{"formula": "amorphous mixed oxide of indium, gallium and zinc in the atomic proportions 2:1:1", "case": "O atom (bonded to 1 In, 1 Ga and 1 Zn; 4.00 Å from the defect) at interstitial H (charge -1; as a hydroxyl; nearest metals Ga at 2.4 Å, In at 2.5 Å, In at 2.6 Å, Zn at 2.7 Å and In at 3.0 Å)", "xc": "r2SCAN", "remark": "not checked against measurements; a learned potential made the glass; it may ionize in a larger cell; metals trap two of the electrons, and in HSE06 such forms are almost never as stable as charge +1; without the cell's charged background, about 0.2 eV higher per unit of positive charge; with the core hole its sign may differ", "initial-state O 1s core-level binding energy shift relative to the O average in the defect-free film [eV]": -0.18, "defect-induced initial-state shift in the O 1s binding energy of the same atom [eV]": -0.04}
{"formula": "Nb4N3", "sg": "I4/mmm", "case": "vacancy-mediated Nb self-diffusion, diffusion of the material's own atoms", "xc": "r2SCAN", "ground-state relaxation volume [Å³]": -3.6, "defect relaxation volume in the saddle-point configuration [Å³]": -2.7}
{"formula": "an O vacancy with added H near the interface of amorphous Al2O3 on bixbyite In2O3(001)", "case": "2.4 Å into the bixbyite In2O3 from interface 1", "xc": "HSE06", "remark": "one site in one model; not checked against measurements", "dissociation energy for release of a free H atom, defect charge q = +1 in both initial and final states [eV]": 2.94, "hydrogen binding energy referenced to the isolated atom in the n-type limit (Fermi energy at the CBM of bixbyite In2O3, positive if favorable) [eV]": 2.68}
{"formula": "amorphous InGaZnO4 (a-InGaZnO4)", "case": "O atom (bonded to 1 In, 2 Ga and 1 Zn at 1.92 to 2.08 Å), melt-quench model no. 6, without defects", "xc": "LAK on r2SCAN geometries", "remark": "such values missed their lab check; a learned potential made the glass", "nuclear quadrupole coupling constant C_Q of ¹⁷O [MHz]": 1.10}
{"formula": "(0001) facet of LaF3", "case": "reaction La* + F* + Si(CH3)3(OCH3)(g) → La(OCH3)* + SiF(CH3)3(g) at a top La atom (originally bonded to 9 F), 1.33 nm² supercell", "xc": "RPBE//r2SCAN+rVV10", "remark": "not checked against measurements", "energy of reaction for ligand uptake [eV]": 0.17}
{"formula": "(0001)-oriented wurtzite-phase ZnO, surface-hydroxylated to 5.6 bridging OH groups/nm²", "case": "surface Zn atom (bonded to 4 O; 1.2 Å below the adsorbate-free surface's top heavy atom; one of 2 alike) beside the adsorbed product of the step O-H* + ZnEt2 → O-ZnEt* + C2H6, θ = 0.92 nm⁻²", "xc": "r2SCAN+rVV10", "remark": "the slab has an unscreened polarization field; the product may have lower forms", "shortest Zn-O bond distance [Å]": 1.98, "longest Zn-O bond distance [Å]": 2.04}
{"formula": "H-terminated Si(001)-(2×1) under −3.0% biaxial strain", "case": "reaction Si2H6(g) + H* → SiH3* + SiH4(g) (exchange with a surface group; the molecule's Si atom gives one of its own H atoms to the leaving group, and takes the surface's) at a surface Si atom, 2.22 nm² supercell", "xc": "r2SCAN+rVV10", "remark": "not checked against measurements", "precursor-state adsorption energy before reaction (negative = bound) [eV]": -0.29, "reaction energy ΔE, separated reactants → separated products [eV]": -0.28, "reaction energy from separated reactants to adsorbed products, before desorption [eV]": -0.43, "product desorption energy [eV]": 0.15}
{"formula": "substrate-free HfO2 film with a thickness of 3 cation layers, cut parallel to the (001) plane of the polar Pca21 crystal", "case": "polar direction c, 26 Å² surface cell with 1 H⁺ attached to the negative face and 1 OH⁻ to the positive face", "xc": "r2SCAN+rVV10", "remark": "not checked against measurements; sensitive to the arrangement of H; the k-mesh can miss a band edge", "electron affinity of the P+ face measured from the bulk EC [eV]": 1.99, "electron affinity (EA) based on the bulk conduction band edge, on the face with negative polarisation charge [eV]": 2.23}
{"formula": "4H-SiC", "sg": "P63mc", "case": "N on C's site next to interstitial H, 4H polytype, charge 0, on the C site with 4 Si at 1.89 Å", "xc": "r2SCAN", "average partial charge from Bader analysis of 2 carbon atoms 3.2 Å away from the defect center [e]": -2.73, "Bader atomic charge at a single C site (distance to defect centre: 3.4 Å) [e]": -2.71, "average partial charge from Bader analysis of 2 silicon atoms 3.6 Å away from the defect center [e]": 2.73, "Bader atomic charge at a single C site (distance to defect centre: 3.8 Å) [e]": -2.74}
{"formula": "Ir (iridium)", "sg": "Fm-3m", "case": "free-standing (100) slab, 1.35 nm thick,, at 300 K, for charge transport in the [011] direction in a slab of 7 atomic planes", "xc": "RPBE on rescaled r2SCAN geometries", "remark": "not checked against measurements", "ballistic conductance per unit width [G₀/nm]": 29.2, "ballistic Landauer conductance per cross-sectional area G/A [×10¹⁵ S/m²]": 1.66, "ratio of ballistic conductance per cross-sectional area to that of the bulk": 0.833, "conductivity relative to bulk at the same constant relaxation time": 0.677}
{"formula": "cyclo-CCHCHCHCH/RhAl(110) (Al/Rh termination)", "xc": "RPBE//rev-vdW-DF2", "remark": "the same calculation in rev-vdW-DF2 missed its lab check", "formation energy relative to CH4(g) and H2(g) [eV]": 7.43}
{"formula": "Hf0.5Zr0.5O2:Ga (Pca2₁, 12.5% cation-site substitution, 3.12% of O sites vacant for charge balance)", "case": "coherently strained (001) film, 0% biaxial, disorder represented by one Hf14Zr14Ga4O62 quasirandom cell, single ferroelectric domain, 1-axis long, 3-axis parallel to the fluorite-referenced polarization", "xc": "r2SCAN", "remark": "not checked against measurements; the polar phase is strongly distorted", "substrate-clamped piezoelectric constant d33,f in the out-of-plane direction [pm/V]": -3.28}
{"formula": "gaseous InClBr2", "case": "name: dibromochloroindium", "xc": "binary-encounter-Bethe (BEB) theory on Hartree-Fock orbitals with an ωB97M-V threshold", "remark": "not checked against measurements", "σ_ion (total, electron impact, 100 eV) [Å²]": 13.3, "σ_ion (total, electron impact, 200 eV) [Å²]": 10.4, "σ_ion (total, electron impact, 500 eV) [Å²]": 6.10, "σ_ion (total, electron impact, 1000 eV) [Å²]": 3.71}
{"formula": "methylated amorphous SiO2 as a model for SiOCH, with 2.8 Si–CH3 nm⁻² and 1.4 OH nm⁻²", "case": "reaction OH* + phenol → OPh* + H2O, surface cell area 1.45 nm²", "xc": "r2SCAN+rVV10", "remark": "this method missed its lab check on barriers; one patch of a glass that a learned potential made; the slab may have a lower form", "energy barrier with respect to the adsorbed state [eV]": 1.46, "energy of the transition state with respect to the separated reactants [eV]": 0.62}
{"formula": "gas-phase reaction GaBr3(OMe2) → GaBr3 + Me2O", "xc": "PBE0-D3(BJ)", "remark": "this method missed its lab check", "ΔH_diss(298 K) of the bond [kJ mol⁻¹]": 87.2, "ΔS(298 K, 1 bar) for the reaction [J/(mol K)]": 153}
{"formula": "gas-phase reaction Si(NMe2)4 → Si(NMe2)3 + NMe2", "xc": "CCSD(T)//PBE0-D3(BJ)", "remark": "not checked against measurements", "ΔH_diss(298 K) of the bond [kJ mol⁻¹]": 417.8}
{"formula": "amorphous mixed oxide of indium, gallium and zinc in the atomic proportions 2:2:1", "case": "In atom (bonded to 6 O at 2.05 to 2.36 Å), melt-quench model no. 4, without defects", "xc": "r2SCAN", "remark": "such values missed their lab check, which had only other elements; a learned potential made the glass", "¹¹⁵In C_Q [MHz]": 77, "asymmetry ηQ of the quadrupole coupling tensor": 0.22}
{"formula": "gas-phase abstraction Ni(tmeda)Cl2 + CH3 → Ni(tmeda)Cl + CH3Cl", "case": "tmeda: tetramethylethylenediamine", "xc": "ωB97X-D3(BJ)", "Ni–Cl interatomic distance for the bond that reacts in the first reactant [Å]": 2.21, "Ni-Cl Mayer BO (reacting bond, reactant 1)": 0.83, "Hirshfeld charge of Ni in the first reactant [e]": 0.28}
{"formula": "amorphous mixed oxide of indium, gallium and zinc in the atomic proportions 1:3:2", "case": "O atom (neighbours Ga at 1.78 Å (which has 3 O), Zn at 1.96 Å (5 O), Zn at 2.03 Å (4 O); 3.0 Å from the defect) at an O vacancy (charge +1; the missing O was bonded to 1 In and 3 Ga; nearest metals Ga at 1.6 Å, Ga at 1.8 Å, Ga at 2.3 Å, In at 2.4 Å and Ga at 3.2 Å)", "xc": "LAK on r2SCAN geometries", "remark": "not checked against measurements; a learned potential made the glass; this form is never the stable one in HSE06", "¹⁷O a_iso [MHz]": -34.3, "smallest-magnitude principal component of the oxygen-17 hyperfine interaction [MHz]": -16.1, "¹⁷O HFC tensor principal value of intermediate magnitude [MHz]": -16.5, "principal ¹⁷O hyperfine coupling constant of largest magnitude [MHz]": -70.2}
{"formula": "hydrogenated amorphous silicon carbonitride (SiCN:H) with 21% H (modelled as Si46N32C26H28)", "case": "one triplet O2 molecule, at one cell's lowest site, centred 2.54 Å from the nearest atom of the undisturbed glass, closest contact O to H 2.47 Å, at rest", "xc": "r2SCAN+rVV10", "remark": "the glass is a bond-switching model; the search can miss sites where the gas takes an electron or reacts; for the intact gas, which may also react with the glass", "atoms-in-molecules (AIM) net molecular charge [e]": -0.03, "retained fraction of the free molecule's spin moment, m/m_free": 0.99, "bond length r of the molecule [Å]": 1.228, "maximum atomic displacement of the glass [Å]": 0.03, "deformation energy of the glass [eV]": 0.00}
{"formula": "hexagonal lanthanum sesquioxide", "case": "interstitial Ru atom (Ru_i)", "xc": "DD-RSH-CAM", "remark": "a lower state may be missing; this method missed its lab check on levels", "ZPL position for electron capture by a center of charge +3 [eV]": 3.95, "Franck-Condon shift dFC for capture of an electron by a center of charge +3 [eV]": 0.94, "average phonon energy for electron capture in charge state +3 [meV]": 56, "lower limit on the Huang–Rhys factor for electron capture by a center of charge +3": 16.8, "classical nonradiative multiphonon (NMP) barrier for electron capture in charge state +3 [eV]": 2.41, "PL peak position for radiative electron capture by the +3 charge state [eV]": 3.01}
{"formula": "β-Ga2O3 (C2/m) containing W_Ga defects at 9.5×10²⁰ cm⁻³ (2.5% of all Ga sites)", "case": "neutral dopant in a periodic supercell, site coordinated by 6 O, undoped r2SCAN lattice parameters, without SOC", "xc": "LAK on r2SCAN geometries", "remark": "not checked against measurements; dopant states pin the Fermi level, so the carrier count is an estimate", "Ω_cell × rms electron–dopant matrix element Mkk′ for k and k′ 0.67 Å⁻¹ apart at 1.19 eV from the band edge [eV Å³]": 26}
{"formula": "wurtzite gallium mononitride", "case": "Li replacing Ga (Li_Ga), charge +1, spin 3/2, about Cs symmetry, nucleus: Ga with 4 N at 1.93 to 1.95 Å, 1.95 Å from the atom with the most spin", "xc": "PBEsol on HSE06 geometries", "remark": "a lower, rearranged state exists; the ground state is unsure; the isotropic part lacks core polarization", "Fermi contact term for ⁶⁹Ga [MHz]": -24.4, "Ga-69 dipolar hyperfine constant A_dip (A∥ = A_iso + 2A_dip) [MHz]": 0.64}
{"formula": "alpha-aluminum(III) oxide", "sg": "R-3c", "case": "interstitial Cu atom (Cu_i), charge +2, spin 1/2, about Ci symmetry, nucleus: Cu with 6 O at 1.93 to 2.06 Å and 2 Al at 2.25 Å, part of the defect and with the most spin", "xc": "PBEsol on HSE06 geometries", "remark": "not checked against measurements", "copper-63 quadrupolar coupling constant [MHz]": 100}